First-principles data

Calculations on the Al(N(CH<sub>3</sub>)<sub>2</sub>)2F surface species on the (Al,Ru)-terminated RuAl(110) facet with rev-vdW-DF2 yield a closest Al(ads)–Ru(surf) contact of 2.63 angstrom, a shortest adsorbate-surface Al-Al bond length of 2.76 angstrom, a closest N(ads)–Ru(surf) contact of 2.28 angstrom, an aluminum–nitrogen bond length in the adsorbate of 1.89 angstrom, a r<sub>max</sub>(C–N), adsorbate-internal bonds of 1.48 angstrom and an aluminum–fluorine bond length in the adsorbate of 1.69 angstrom.